Q: What does r2SCAN+rVV10 give for C32H34N2O2S2 [No. 2]?
A: The number of electrons in occupied 2p states per N atom is 3.1, the nitrogen 2p band centre (filled states only, valence band top at zero) is -6.23 eV, the number of electrons in occupied 3p states per S atom is 3.8 and the sulfur 3p band centre (filled states only, valence band top at zero) is -4.25 eV.

Task: estimate the r2SCAN+rVV10 result for C18H21O6P [No. 1].
Answer: number of electrons in occupied 2p states per O atom 4.5 and oxygen 2p band centre (filled states only, valence band top at zero) -4.28 eV

Task: estimate the r2SCAN result for Sn2GaNa5 [No. 11].
Answer: number of electrons in occupied 4s states per Ga atom 1.3, gallium 4s band centre (filled states only, valence band top at zero) -6.41 eV, number of electrons in occupied 4p states per Ga atom 2.3, gallium 4p band centre (filled states only, valence band top at zero) -2.47 eV, number of electrons in occupied 5s states per Sn atom 1.5 and tin 5s band centre (filled states only, valence band top at zero) -6.71 eV

Task: estimate the r2SCAN+rVV10 result for BiCa4NSe [No. 63].
Answer: number of electrons in occupied 4p states per Se atom 5.4 and selenium 4p band centre (filled states only, valence band top at zero) -3.19 eV

Task: estimate the r2SCAN+rVV10 result for CsFeScSe3 [Cmcm].
Answer: number of electrons in occupied 5p states per Cs atom 6.0, normalized first moment of the occupied Cs 5p projected density of states about EF -9.30 eV, number of electrons in occupied 3d states per Fe atom 6.4, normalized first moment of the occupied Fe 3d projected density of states about EF -3.74 eV, number of electrons in occupied 3d states per Sc atom 1.7 and number of electrons in occupied 4p states per Se atom 4.9

Task: estimate the r2SCAN result for Ag6Al5 [P-1].
Answer: number of electrons in occupied 4d states per Ag atom 9.8, normalized first moment of the occupied Ag 4d projected density of states about EF -5.81 eV, number of electrons in occupied 3p states per Al atom 2.5 and normalized first moment of the occupied Al 3p projected density of states about EF -4.07 eV

Task: estimate the r2SCAN result for PtMgY2O6 [No. 146].
Answer: number of electrons in occupied 4d states per Y atom 1.2, yttrium 4d band centre (filled states only, valence band top at zero) -3.52 eV, number of electrons in occupied 5d states per Pt atom 7.6, platinum 5d band centre (filled states only, valence band top at zero) -3.65 eV, number of electrons in occupied 2p states per O atom 5.0 and oxygen 2p band centre (filled states only, valence band top at zero) -3.06 eV

Task: estimate the r2SCAN+rVV10 result for Bi3AuBa2 [No. 25].
Answer: number of electrons in occupied 5p states per Ba atom 6.0, normalized first moment of the occupied Ba 5p projected density of states about EF -14.22 eV, number of electrons in occupied 5d states per Au atom 9.8, normalized first moment of the occupied Au 5d projected density of states about EF -4.67 eV, number of electrons in occupied 6s states per Bi atom 1.9 and normalized first moment of the occupied Bi 6s projected density of states about EF -10.95 eV

Q: What does r2SCAN give for Al3GdPb2O8 [No. 224]?
A: The number of electrons in occupied 4f states per Gd atom is 7.1, the gadolinium 4f band centre (filled states only, valence band top at zero) is -2.59 eV, the number of electrons in occupied 3p states per Al atom is 0.7, the aluminum 3p band centre (filled states only, valence band top at zero) is -3.30 eV, the number of electrons in occupied 2p states per O atom is 5.1 and the oxygen 2p band centre (filled states only, valence band top at zero) is -2.14 eV.

Task: estimate the r2SCAN+rVV10 result for AcTl2SbS4 [No. 74].
Answer: number of electrons in occupied 5s states per Sb atom 1.9, antimony 5s band centre (filled states only, valence band top at zero) -8.04 eV, number of electrons in occupied 5p states per Sb atom 2.2, number of electrons in occupied 3p states per S atom 4.6 and sulfur 3p band centre (filled states only, valence band top at zero) -2.40 eV

Task: estimate the r2SCAN+rVV10 result for ScZrSb2 [I41/amd].
Answer: number of electrons in occupied 5p states per Sb atom 3.9 and normalized first moment of the occupied Sb 5p projected density of states about EF -3.26 eV

Task: estimate the r2SCAN result for PaCa2Cs3O6 [No. 12].
Answer: number of electrons in occupied 2p states per O atom 5.1 and oxygen 2p band centre (filled states only, valence band top at zero) -1.23 eV